## CaYPt4In2 [P-6m2], (11-20) surface, 4.5 Å film
DFT-HSE06 results
calculated band gap: 0.00 eV

## CsYSnCl6 [P312]
SevenNet-0 (machine-learned potential) results
volume: 39.9 Å³/atom

## monoclinic Ti4V2PdAu [#6]
r2SCAN+SOC results
density of states within about 0.4 eV of the Fermi level: 0.937 states/eV per atom

## Rb2MgCl2Br2 [I4/mmm], (100) surface, 5.0 Å film
DFT-HSE06 results
calculated smallest direct gap: 5.376 eV

## rhombohedral LiVSe2 [#160], (11-20)-oriented surface, thickness t = 16.8 Å
r2SCAN+rVV10 results
remark: doubtful: it includes the strain energy of another functional's geometry
surface energy: 0.94 J/m2

## orthorhombic Cu3AsTe4 [#31], (110)-oriented surface, thickness t = 10.9 Å
BEEF-vdW results
work function: 5.33 eV

## hexagonal Mg3Y3CuGe2 [#189], neutral H interstitial defect, 27-atom supercell
DFT-r2SCAN results
density of states within about 0.4 eV of the Fermi level: 0.370 states/eV per atom

## HfTa2Al2, (100)-oriented slab, ~11 Å thick, indexed on the ordered crystal's axes, outermost Al replaced by Ga
DFT-PBEsol results
mean distance to the nearest neighbour: 2.637 Å
height between the outermost atoms: 9.162 Å
distance from a replaced site to the nearest atom of the rest of the film: 2.542 Å

## Cd2YAg [Imm2]
SevenNet-0 (machine-learned potential) results
shear modulus (Hill average): 10.00 GPa
Young's modulus (Hill average): 28.47 GPa
Poisson's ratio (Hill average): 0.423
longitudinal speed of sound in a polycrystal: 3.103 km/s
transverse speed of sound in a polycrystal: 1.132 km/s
elastic Debye temperature: 135.7 K

## tetragonal Cu6MnO8 [#139], Al incorporated on the Cu sublattice, 1 of 12 replaced
r2SCAN+rVV10 results
remark: doubtful: the result may have an error that comes from the set-up or the analysis
largest spin moment on one atom: 3.621 μB

## monoclinic Si [#12], (010)-oriented surface, 7.7 Å thick hydrogen-passivated film
r2SCAN+rVV10 results
electron affinity: 3.11 eV

## HfPdIn [P-62m], (10-10) surface, 6.6 Å film
DFT-r2SCAN results
surface energy: 1.80 J/m2